First-principles data

With PBEsol, we obtain for Y3Sc3Zn2N2 in R-3m (1 + 1 superlattice) a formation energy of -0.92 eV per atom. With PET-OMat-S (machine-learned potential), we obtain for Ni$_6$VTa in P2$_1$/m (periodic 2/2 multilayer) a volume of 11.7 Å³ per atom. Calculations on ordered YTa$_{0.5}$Nb$_{0.5}$O$_4$ in I$\bar{4}$ (periodic 1/1 multilayer) with PBEsol yield a formation energy of -3.32 eV per atom. With PBEsol, we obtain for ordered YNiCuZn$_{0.5}$Cd$_{0.5}$ in Pm (periodic 1/1 multilayer) a volume of 17.1 Å³ per atom.